Compound & Case & Method & Remark & Newly formed Cl-Si bond length in the product [Å] \\
\hline
dried a-SiO$_{2}$ substrate with strained Si exposed at the surface and free OH at 1.4 groups/nm² & reaction SnCl4 → SnCl3* + Cl*, 1.45 nm² cell & r2SCAN+rVV10 & one patch of a glass that a learned potential made; the slab has a lower form & 2.05 \\